First-principles data

| compound | case | method | remark | result |
|---|---|---|---|---|
| bare amorphous InGaZnO4 | surface Ga atom (bonded to 4 O; 1.2 Å below the surface's top heavy atom; one of 4 alike) | PBEsol ΔSCF on r2SCAN+rVV10 geometries | its lab check passed, but had no case like this; one small patch, and a learned potential made the glass | XPS chemical shift of Ga 2p3/2 from the substrate component 0.23 eV |
| amorphous HfO<sub>2</sub> with 6.7 OH groups/nm² | Ga atom (bonded to 3 C, and to O of the surface) of intact adsorbed GaEt3, areal coverage of 0.84 per square nanometer | HSE06 ΔSCF on r2SCAN+rVV10 geometries | not checked against measurements; one small patch, and a learned potential made the glass | core-level Ga 2p3/2 binding-energy shift (relative to Ga bonded to 3 C in gaseous GaEt3) -2.46 eV |
| α-cristobalite SiO<sub>2</sub> (101) with silanol number α<sub>OH</sub> = 4.9 nm⁻² (single silanols) | Ga atom (bonded to 3 C, and to O of the surface) of intact adsorbed GaMe3, areal coverage of 0.61 per square nanometer | PBEsol ΔSCF on r2SCAN+rVV10 geometries | not checked against measurements | shift in gallium 2p3/2 core-electron binding energy (ΔCEBE) from Ga bonded to 3 C in the free Ga(CH₃)₃ molecule -1.24 eV |
| bare (0001)-oriented ruthenium surface | Ga atom (in CH3Ga; bonded to C, and to 3 Ru of the surface) of reacted GaMe3 (split into CH3Ga (on Ru) and 2 × CH3 (on Ru)), areal coverage of 0.99 per square nanometer | RPBE ΔSCF on r2SCAN+rVV10 geometries | not checked against measurements; other products may be lower | core-level Ga 2p3/2 binding-energy shift (relative to Ga bonded to 3 C in gaseous GaMe3, after adding the adsorbate-free surface's work function) -2.07 eV |
| clean (010) face of orthorhombic NiSi (Pnma, shortest axis b) | Ga atom (in C2H5Ga; bonded to C, and to 2 Ni of the surface) of reacted GaEt3 (split into C2H5Ga (on Ni) and 2 × C2H5 (on Si)), areal coverage of 0.89 per square nanometer | r2SCAN ΔSCF on r2SCAN+rVV10 geometries | not checked against measurements; the thin slab distorts; the surface is metastable, as it has a lower form; other products may be lower | core-level Ga 2p3/2 binding-energy shift (relative to Ga bonded to 3 C in gaseous GaEt3, after adding the adsorbate-free surface's work function) -1.42 eV; initial-state part of the Ga 2p3/2 shift (relative to Ga bonded to 3 C in gaseous GaEt3, after adding the adsorbate-free surface's work function) 1.76 eV; final-state (screening) part of the Ga 2p3/2 shift (relative to Ga bonded to 3 C in gaseous GaEt3, after adding the adsorbate-free surface's work function) -3.18 eV |
| clean GaN(10-10) slab | surface Ga atom (bonded to 3 N; 0.3 Å below the surface's top heavy atom; one of 6 alike) | r2SCAN ΔSCF on r2SCAN+rVV10 geometries | its lab check passed, but had no case like this | XPS chemical shift of Ga 2p3/2 from the substrate component 0.65 eV; Ga 2p3/2 BE shift from the substrate line (initial-state part only) 0.68 eV; final-state component of the Ga 2p3/2 CLS (referenced to the substrate line) -0.03 eV |
| clean AlN(10-10) slab | Ga atom (in CH3Ga; bonded to C, and to 2 N and Al of the surface) of reacted GaMe3 (split into CH3Ga (on Al and N) and 2 × CH3 (on Al)), areal coverage of 1.08 per square nanometer | HSE06 ΔSCF on r2SCAN+rVV10 geometries | not checked against measurements; other products may be lower | shift in gallium 2p3/2 core-electron binding energy (ΔCEBE) from Ga bonded to 3 C in the free Ga(CH₃)₃ molecule -0.13 eV |
| bare (110)-oriented molybdenum surface | Ga atom (bonded to 3 C, and to 3 Mo of the surface) of intact adsorbed GaEt3, areal coverage of 0.89 per square nanometer | PBEsol ΔSCF on r2SCAN+rVV10 geometries | not checked against measurements; at best metastable, as a reacted form is lower | core-level Ga 2p3/2 binding-energy shift (relative to Ga bonded to 3 C in gaseous GaEt3, after adding the adsorbate-free surface's work function) -1.97 eV |
| hydroxylated wurtzite ZnO(0001), with 5.6 bridging OH per nm² | Ga atom (in C2H6Ga; bonded to 2 C, and to 2 O of the surface) of reacted GaMe3 (split into C2H6Ga (on O) and CH3 (on Zn)), coverage 0.92 per nm² | r2SCAN ΔSCF on r2SCAN+rVV10 geometries | not checked against measurements; the slab has an unscreened polarization field; other products may be lower | shift in gallium 2p3/2 core-electron binding energy (ΔCEBE) from Ga bonded to 3 C in the free Ga(CH₃)₃ molecule -2.78 eV; initial-state part of the Ga 2p3/2 shift (relative to Ga bonded to 3 C in gaseous GaMe3) -1.76 eV; final-state (screening) part of the Ga 2p3/2 shift (relative to Ga bonded to 3 C in gaseous GaMe3) -1.02 eV |
| hydroxylated β-Ga2O3(010), with 5.8 terminal OH and 5.8 bridging OH per nm² | surface Ga atom (bonded to 4 O, and to N of the adsorbate; 1.8 Å below the adsorbate-free surface's top heavy atom) beside the adsorbed product of the step OH* + aniline → NHPh* + H2O, coverage 0.73 per nm² | r2SCAN ΔSCF on r2SCAN+rVV10 geometries | its lab check passed, but had no case like this; the product may have lower forms | XPS chemical shift of Ga 2p3/2 from the substrate component -0.27 eV; Ga 2p3/2 BE shift from the substrate line (initial-state part only) -0.17 eV; final-state component of the Ga 2p3/2 CLS (referenced to the substrate line) -0.10 eV |
| NH<sub>2</sub>/NH-terminated β-Si<sub>3</sub>N<sub>4</sub>(0001) with 6.0 NH<sub>2</sub> nm⁻² and 6.0 NH nm⁻² | Ga atom (in C2H6Ga; bonded to 2 C, and to N of the surface) of the adsorbed product of the step N-H* + GaMe3 → N-GaMe2* + CH4, areal coverage of 0.67 per square nanometer | PBEsol ΔSCF on r2SCAN+rVV10 geometries | not checked against measurements; the product may have lower forms | shift in gallium 2p3/2 core-electron binding energy (ΔCEBE) from Ga bonded to 3 C in the free Ga(CH₃)₃ molecule -1.60 eV |
| bare α-Al<sub>2</sub>O<sub>3</sub> (0001) substrate | Ga atom (bonded to 3 C, and to O of the surface) of intact adsorbed GaEt3, areal coverage of 0.73 per square nanometer | PBEsol ΔSCF on r2SCAN+rVV10 geometries | not checked against measurements; at best metastable, as a reacted form is lower | core-level Ga 2p3/2 binding-energy shift (relative to Ga bonded to 3 C in gaseous GaEt3) -0.50 eV |
| clean GaAs(110) slab | surface Ga atom (bonded to 2 As, and to 2 O of the adsorbate; 0.6 Å below the adsorbate-free surface's top heavy atom) beside reacted O3 (split into O2 (on As and Ga) and O (on Ga)), areal coverage of 0.74 per square nanometer | HSE06 ΔSCF on r2SCAN+rVV10 geometries | its lab check passed, but had no case like this; other products may be lower | XPS chemical shift of Ga 2p3/2 from the substrate component 0.60 eV |
| bare Si(100), with buckled dimers (p(2×2)) | Ga atom (bonded to 3 C, and to Si of the surface) of intact adsorbed GaMe3, coverage 0.85 per nm² | PBEsol ΔSCF on r2SCAN+rVV10 geometries | not checked against measurements; at best metastable, as a reacted form is lower | shift in gallium 2p3/2 core-electron binding energy (ΔCEBE) from Ga bonded to 3 C in the free Ga(CH₃)₃ molecule -2.98 eV |
| bare (0001)-oriented cobalt surface | Ga atom (in CH3Ga; bonded to C, and to 3 Co of the surface) of reacted GaMe3 (split into CH3Ga (on Co) and 2 × CH3 (on Co)), areal coverage of 1.19 per square nanometer | RPBE ΔSCF on r2SCAN+rVV10 geometries | not checked against measurements; other products may be lower | core-level Ga 2p3/2 binding-energy shift (relative to Ga bonded to 3 C in gaseous GaMe3, after adding the adsorbate-free surface's work function) -1.92 eV |
| bare Ge(100), with buckled dimers (p(2×2)) | Ga atom (in C2H6Ga; bonded to 2 C, and to Ge of the surface) of reacted GaMe3 (split into C2H6Ga (on Ge) and CH3 (on Ge)), coverage 0.78 per nm² | r2SCAN ΔSCF on r2SCAN+rVV10 geometries | not checked against measurements; other products may be lower | shift in gallium 2p3/2 core-electron binding energy (ΔCEBE) from Ga bonded to 3 C in the free Ga(CH₃)₃ molecule -1.36 eV; initial-state part of the Ga 2p3/2 shift (relative to Ga bonded to 3 C in gaseous GaMe3) 1.15 eV; final-state (screening) part of the Ga 2p3/2 shift (relative to Ga bonded to 3 C in gaseous GaMe3) -2.51 eV |